DFT (PBEsol) gives I substituting for Se (ISe) (next to 2 Sn and 1 Ti) in a sheet of ZrTiSnSe6 (16.7% I) a N(E) within ~0.4 eV of E_F of 0.281 states/eV per atom.
optB86b-vdW predicts that neutral antisite Ti on the Hf sublattice (TiHf) in Ti3HfCN3 (space group R3m) (32-atom cell) has a N(E) within ~0.4 eV of E_F of 0.376 states/eV per atom.